Simulation summary

EV93 predicts that alpha-RuP₄ (010) (4.7 Å thick film) has a CBM depth below vacuum of 4.61 eV.

HISS predicts that TlCdInBr₆ (112̄0) [P312] (3.5 Å thick film) has a CBM depth below vacuum of 3.07 eV.